Simulation summary

Within HSE06 on r2SCAN geometries, a Ga atom (bonded to 4 O; to 5 O without the defect; 3.24 Å from the defect) at an O vacancy (charge 0; the missing O was bonded to 1 In, 1 Ga and 1 Zn; nearest metals Zn at 1.3 Å, Ga at 2.0 Å, In at 2.4 Å, Ga at 3.2 Å and Ga at 3.5 Å) in non-crystalline InGaZnO₄ formed by cooling at 270 kelvin per picosecond (remark: such values missed their lab check; a learned potential made the glass) is found to have a quadrupole coupling C_Q of ⁷¹Ga of 17.2 MHz.
A Ga atom (bonded to 5 O; 3.80 Å from the defect) at an O vacancy holding one H (charge -1; as H on metal; the missing O was bonded to 3 Ga; nearest metals Ga at 1.5 Å, Ga at 1.7 Å, Ga at 2.2 Å, Ga at 2.9 Å and Ga at 3.4 Å) in amorphous-phase Ga₂O₃ was studied in HSE06 on r2SCAN geometries (remark: such values missed their lab check; a learned potential made the glass; metals trap two of the electrons, and in HSE06 such forms are almost never as stable as charge +1; includes a lasting rearrangement of the glass), where its quadrupole coupling C_Q of ⁷¹Ga equals 17.3 MHz.